Computed values

KCuMnBr5 (space group C2/c); r²SCAN+U+rVV10; electronic DOS at the Fermi energy 0.077 per eV per atom
Ta2NbCr (space group #123); r2SCAN meta-GGA; shortest Ta–Cr bond length 2.70 angstrom; shortest Ta–Nb bond length 2.85 angstrom
Tl3YbCl6 (space group #14); r²SCAN+rVV10; unsigned on-site spin magnetic moment (Yb, w/ SOC) 0.77 Bohr magnetons
CoH4C6O3 (space group #2); r²SCAN+rVV10; energy separation between the two highest valence bands 0.53 eV
MnAuAl (space group #194); r2SCAN meta-GGA; real part of the dielectric function at 633 nm 3.6; Im(ε) at 633 nm 22
Sr5Ti5O13 (space group #2); HSE06 hybrid DFT; magnitude of the largest Ti magnetic moment within atomic spheres 0.69 Bohr magnetons
SrLaPd2Sb2 (space group P-3m1); r²SCAN+rVV10; shear elastic modulus 30.6 GPa; modulus of elasticity 80.7 GPa; Poisson's ratio σ 0.32; mass per unit volume 7.24 g/cm³; incompressibility K 68.0 GPa; Ranganathan–Ostoja-Starzewski anisotropy index 0.49
La3Ga3Ge2 (space group #63); r2SCAN meta-GGA; average interband ε₂ between 800 and 2500 nm 30
Sr11(CN2)2N6 (space group #136); HSE06 hybrid DFT; computed VBM–CBM gap 1.35 eV
SrGe(AsO4)2 (space group C2/m); r2SCAN meta-GGA; bulk modulus divided by modulus of rigidity 1.45; longitudinal sound velocity vL 5.54 km/s; transverse sound velocity 3.32 km/s; Debye-averaged speed of sound 3.67 km/s; T_Debye 464 K; theoretical minimum κL 1.2 W/m-K
Zr2CuAl8 (space group #123); r2SCAN meta-GGA; shear elastic modulus 60.1 GPa; modulus of elasticity 152 GPa; Poisson's ratio σ 0.26; mass per unit volume 4.16 g/cm³; incompressibility K 106 GPa; Ranganathan–Ostoja-Starzewski anisotropy index 0.46
Bi2OsO6 (space group #2); r2SCAN meta-GGA; unsigned on-site spin magnetic moment (Os, w/ SOC) 0.37 Bohr magnetons
Sc2OCl3 (space group #12); r²SCAN+rVV10; m*h,b 7.3 m_e; hole effective mass along a 15 m_e; mh* (⊥ ab plane) 46 m_e
Rb4PtSi2O7 (space group #2); r2SCAN meta-GGA; elastic modulus c24 13.5 GPa; elastic modulus c25 7.3 GPa; elastic modulus c26 5.6 GPa; elastic modulus c34 13.4 GPa; elastic modulus c35 3.4 GPa; elastic modulus c36 2.8 GPa
Cr2MnFe (space group #216); r2SCAN meta-GGA; 450 nm reflectance 56 %; 550 nm reflectance 53 %; 633 nm reflectance 51 %; 650 nm reflectance 51 %
Cu2V2O7 (space group #12); r2SCAN meta-GGA; electron effective mass for density of states calculations 4.1 m_e; effective density of states at the conduction band edge at 300 K 2.1e+20 per cm³; energy separation to the next conduction band of the same spin 1.31 eV; effective hole mass 7.6 m_e; density of states effective mass of holes 11 m_e; effective valence band density of states (300 K) 8.9e+20 per cm³
LiPbI3 (space group #11); r²SCAN+rVV10; shortest Li–I bond length 2.73 angstrom; shortest Pb–I bond length 3.19 angstrom
Ca2Ru2SnSi (space group P4mm); r2SCAN meta-GGA; ħω_p (intraband, unscreened) 1.92 eV; unscreened plasma energy (minimum over polarisation directions) 1.11 eV; lowest bulk plasmon energy 15.46 eV; solar-weighted absorptance of an optically thick sample 53 %; daylight transmittance of a 10 nm film 32 %; spectral extent of optical hyperbolicity 0.00 eV
C14H15NO2 (space group #2); HSE06 hybrid DFT; computed smallest valence-to-conduction band separation at the same k-point 3.74 eV; computed energy gap including spin-orbit interaction 3.68 eV
FeInNpO6 (space group #102); r²SCAN+U; basal-plane hole effective mass 22 m_e
K2NaPaTe4 (space group #10); r²SCAN+rVV10 shifted to the HSE06 gap; principal refractive index at 589 nm (axis inclined 46° to c) 2.63; refractive index at 589 nm for light polarized along b 2.93; RI at 589 nm (vibration direction 28° from a) 3.36
RbSbH2Br8 (space group #2); r²SCAN+rVV10; me* along [1−10] 1.4 m_e; electron effective mass at 10° from [110] 4.9 m_e; effective mass of electrons at an angle of 7° to the crystallographic c axis 28 m_e
Cs3Sr2UO6 (space group #12); r²SCAN+U; Sr-site Vzz 8.98 ×10²¹ V/m²; asymmetry parameter η of the Sr EFG tensor 0.07; abs(CQ) for Sr 66.2 MHz; highest Sr NQR frequency 11.0 MHz
CeCrF5 (space group C2/c); r²SCAN+U; magnetization 0.49 T